{"compound": "cubic Zr₆AgIn", "space_group": "Pm-3", "system": "neutral In monovacancy, 32-atom cell, chemical potentials of the pure elements", "method": "DFT-HSE06", "remark": "doubtful: it includes the strain energy of another functional's geometry", "formation energy [eV]": 4.08}
{"compound": "hexagonal Ta₃V₂N₅", "space_group": "P-6m2", "system": "neutral Ta monovacancy (site 1 of 2), 40-atom cell, chemical potentials of the pure elements", "method": "rev-vdW-DF2", "remark": "doubtful: it includes the strain energy of another functional's geometry", "formation energy [eV]": 3.86}
{"compound": "orthorhombic HfSn₂GeO₈", "space_group": "Immm", "system": "neutral Ge-on-Sn antisite, 24-atom cell, chemical potentials of the pure elements", "method": "DFT-HSE06", "remark": "doubtful: it includes the strain energy of another functional's geometry", "formation energy [eV]": 0.57}
{"compound": "monoclinic Y₅ScPt₆", "space_group": "C2/m", "system": "neutral Y monovacancy (next to 8 Pt, 2 Sc and 4 Y), 24-atom cell, chemical potentials of the pure elements", "method": "DFT-HSE06", "remark": "doubtful: it includes the strain energy of another functional's geometry", "formation energy [eV]": 2.17}
{"compound": "tetragonal ZrWO₄", "space_group": "I4₁/amd", "system": "neutral Zr self-interstitial, 24-atom cell, chemical potentials of the pure elements", "method": "DFT-PBEsol", "remark": "doubtful: a label or description may not fit the structure that was computed", "formation energy [eV]": -0.05}
{"compound": "In7Te", "space_group": "Fm-3m", "system": "neutral In-on-Te antisite, 32-atom cell, Te-rich", "method": "DFT-HSE06", "remark": "doubtful: it includes the strain energy of another functional's geometry", "formation energy [eV]": 0.33}
{"compound": "rhombohedral IrCoNi₂Al₄", "space_group": "R-3m", "system": "neutral Ni-on-Ir antisite, 32-atom cell, chemical potentials of the pure elements", "method": "DFT-r2SCAN", "formation energy [eV]": 0.69}
{"compound": "CsRb3K2Bi2", "space_group": "P3m1", "system": "neutral K-on-Rb antisite (next to 4 Bi, 1 Cs, 3 K and 3 Rb), 32-atom cell, from the pure elements", "method": "mBEEF", "remark": "doubtful: it includes the strain energy of another functional's geometry", "formation energy [eV]": -0.02}
{"compound": "hexagonal ScRh₆As₄", "space_group": "P-6m2", "system": "neutral Rh monovacancy (11-fold site), 33-atom cell, chemical potentials of the pure elements", "method": "optB88-vdW", "remark": "doubtful: it includes the strain energy of another functional's geometry", "formation energy [eV]": 0.47}
{"compound": "trigonal Hf₂ZrSiC₄", "space_group": "P3m1", "system": "neutral Hf-on-Zr antisite, 32-atom cell, chemical potentials of the pure elements", "method": "DFT-PBEsol", "formation energy [eV]": -0.14}
{"compound": "orthorhombic BaSn₂O₃", "space_group": "Pca2₁", "system": "neutral O monovacancy (site 3 of 3), 24-atom cell, chemical potentials of the pure elements", "method": "MACE-MPA-0 (machine-learned potential)", "formation energy [eV]": 4.44}
{"compound": "orthorhombic YCu₂Zn", "space_group": "Pnma", "system": "neutral Y-on-Cu antisite (9-fold site), 32-atom cell, chemical potentials of the pure elements", "method": "DFT (LDA)", "remark": "doubtful: it includes the strain energy of another functional's geometry", "formation energy [eV]": 1.04}
{"compound": "MgTiCu4", "space_group": "F-43m", "system": "neutral Cu vacancy, 24-atom cell, from the pure elements", "method": "DFT-r2SCAN", "formation energy [eV]": 1.41}
{"compound": "orthorhombic CaMgSb₂", "space_group": "Pmmn", "system": "neutral H in an interstitial position, 32-atom cell, chemical potentials of the pure elements", "method": "DFT-HSE06", "remark": "doubtful: it includes the strain energy of another functional's geometry", "formation energy [eV]": 0.82}
{"compound": "monoclinic Pb₆SnSe₇", "space_group": "C2/m", "system": "neutral Pb-on-Se antisite (site 2 of 4), 42-atom cell, chemical potentials of the pure elements", "method": "DFT-PBEsol", "formation energy [eV]": 2.73}
{"compound": "MgNi2IrO6", "space_group": "R3", "system": "neutral Ar interstitial, 40-atom cell, from the pure elements", "method": "DFT-r2SCAN", "remark": "doubtful", "formation energy [eV]": 7.86}
{"compound": "tetragonal Zr₂Pd₉Al", "space_group": "P4/mmm", "system": "neutral Al-on-Pd antisite (site 3 of 4), 24-atom cell, chemical potentials of the pure elements", "method": "DFT-r2SCAN", "formation energy [eV]": 1.06}
{"compound": "hexagonal Mg₄Zn₃", "space_group": "P6/mmm", "system": "neutral He in an interstitial position, 42-atom supercell, Zn-rich conditions", "method": "DFT-PBEsol", "formation energy [eV]": 1.70}
{"compound": "cubic ordered Mg₀.₇₅Zn₀.₂₅O", "space_group": "P-43m", "system": "neutral O monovacancy, 32-atom cell, chemical potentials of the pure elements", "method": "MACE-MPA-0+D3(BJ) (machine-learned potential)", "formation energy [eV]": 6.11}
{"compound": "trigonal Ti₃Cu₄Ge₂", "space_group": "P31m", "system": "neutral Ge-on-Cu antisite (12-fold site), 27-atom cell, chemical potentials of the pure elements", "method": "DFT-PBEsol", "formation energy [eV]": 0.15}
{"compound": "orthorhombic ZrCu₄Al₈", "space_group": "Immm", "system": "neutral Cu monovacancy, 26-atom cell, chemical potentials of the pure elements", "method": "OFR2", "remark": "doubtful: it includes the strain energy of another functional's geometry", "formation energy [eV]": 0.76}
{"compound": "tetragonal NbAu₂", "space_group": "I4/mmm", "system": "neutral Nb-on-Au antisite, 27-atom supercell, Nb-rich conditions", "method": "PET-OMat-S (machine-learned potential)", "formation energy [eV]": 0.09}
{"compound": "Al7P2As3Sb2", "space_group": "R3m", "system": "neutral Al interstitial, 56-atom cell, from the pure elements", "method": "DFT (LDA)", "remark": "doubtful: it includes the strain energy of another functional's geometry", "formation energy [eV]": 2.63}
{"compound": "orthorhombic GaAl₃N₃P", "space_group": "Amm2", "system": "neutral P monovacancy, 64-atom cell, chemical potentials of the pure elements", "method": "DFT-HSE06", "remark": "doubtful: it includes the strain energy of another functional's geometry", "formation energy [eV]": 0.22}